We ran HISS on the (10-10) MnSn surface (P6/mmm) (16.9 Å thick layer) and found that its computed energy gap is 0.00 eV.

When the (110) Sr4Mg5La surface (P4/mmm) (5.7 Å thick layer) is calculated with HSE12s, the computed energy gap is 0.00 eV.

When the (100) surface of SrPdMnGe2 (I-4m2) (8.5 Å film) is calculated with HISS, the computed energy gap is 0.00 eV.

We ran evGW@r²SCAN on Bi2Te2O7 (C2/m) and found that its computed energy gap is 4.20 eV.

When NbMo4SSe9 (Cm) is calculated with DFT (LDA), the computed energy gap is 0.00 eV.

We ran r²SCAN+SOC on the (100) Au6Ag2Zn3 surface (C2/m) (9.2 Å thick layer) and found that its computed energy gap is 0.00 eV.

When the (11-20) surface of Hf4BiAsP2 (P-6m2) (7.5 Å film) is calculated with hybrid DFT (HSE06), the computed energy gap is 0.00 eV.

When the (110) YTi2Co3 surface (P4/mmm) (6.3 Å thick layer) is calculated with BEEF-vdW, the computed energy gap is 0.00 eV.

We ran hybrid DFT (HSE06) on AgInBi (Immm) and found that its computed energy gap is 0.00 eV.

When a (0001) thin film of Mg4PdZn2 (around 7 Å in thickness, indices relative to the ordered structure's axes, outermost Mg exchanged for Li) is calculated with DFT (LDA), the computed energy gap is 0.00 eV.

When Ga3Al2N2As3 (R3m) is calculated with DFT (r2SCAN), the computed energy gap is 0.00 eV.

When the (11-20) Sr2NiCu surface (R3m) (4.2 Å thick layer) is calculated with DFT (r2SCAN), the computed energy gap is 0.00 eV.

We ran DFT (r2SCAN) on the (001) MoCo2 surface (Cmcm) (4.1 Å thick layer) and found that its computed energy gap is 0.00 eV.

When the (0001) surface of Ni6Ga8Al (R-3) (9.7 Å film) is calculated with HISS, the computed energy gap is 0.00 eV.

When TiRu3Al2 (Cmmm) is calculated with OFR2, the computed energy gap is 0.00 eV.

We ran HSE12s on the (10-11) PbMn2Cl6 surface (P-31m) (12.4 Å thick layer) and found that its computed energy gap is 4.36 eV.